The complex formed by a carbon-on-aluminum substitution and a carbon-on-aluminum substitution in α-Al₂O₃ (charge +4, Ci symmetry, local vibrational mode: the 4th highest of 6, shared by the defect's C and C) was studied in r²SCAN, where its vibration angle from the c-axis for one of the two defect C atoms equals 90 deg.
The complex formed by a hafnium-on-germanium substitution and a phosphorus-on-germanium substitution in alpha-quartz GeO₂ (charge +1, C1 symmetry, local vibrational mode: the 5th highest of 9, in a phonon gap) was studied in r²SCAN, where its tilt of the defect P atom's oscillation direction away from the c-axis equals 81 deg.